Compound & Space group & Case & Theory & Remark & Result \\
\hline
xifengite (Fe₅Si₃) & - & Li_Fe defect (15-fold site), 1/20 substitution & DFT (PBEsol) & - & density of states N(E) averaged over approximately E_F ± 0.4 eV 0.909 states/eV per atom; DOS spin polarization near E_F -31.25 %; net spin magnetic moment per cell 25.61 μB; highest spin magnetic moment among all atomic sites 1.755 μB \\
trigonal AtCoO₆Sr & #149 & Atᵢ⁰ defect, 27-site supercell & hybrid DFT (HSE06) & doubtful & theoretical largest gap near E_F 1.013 eV \\
(100)-oriented tetragonal CaCuGa₂Pt surface & #119 & t_film = 6.2 Å & r2SCAN+SOC & - & work function 3.8 eV \\
rhombohedral PSe₂Ti₂ & #166 & - & rVV10 & - & density of states N(E) averaged over approximately E_F ± 0.2 eV 0.446 states/eV per atom; modulus of rigidity (Hill average) 31.01 GPa; modulus of elasticity (Hill average) 78.14 GPa; second-order elastic constant C11 146.2 GPa; second-order elastic constant C12 39.03 GPa; second-order elastic constant C13 23.75 GPa \\
Hf2IrAl3 & P63/mmc & (10-10) surface, 4.5 Å film & DFT (PBEsol) & - & density of states N(E) averaged over approximately E_F ± 0.2 eV 1.105 states/eV per atom \\
tetragonal GaPt₁₂Sn₃ & #123 & Au_Pt defect (site 2 of 5), 1/24 substitution & DFT (r2SCAN) & - & lattice parameter a 4.017 Å; c 15.91 Å; mean dopant-site bond length (CN = 12) 2.852 Å; relative change in mean atomic volume 0.538 % \\
monoclinic AtBi & #12 & Te_Bi defect (5-fold site), 1/12 substitution & r2SCANh & - & net spin magnetic moment per cell 1 μB; highest spin magnetic moment among all atomic sites 0.381 μB \\
GaAl5N6 & Amm2 & neutral Al vacancy (site 4 of 5), 48-atom cell & DFT-LDA & - & theoretical largest gap near E_F 2.864 eV; theoretical HOMO-LUMO gap 0.000 eV \\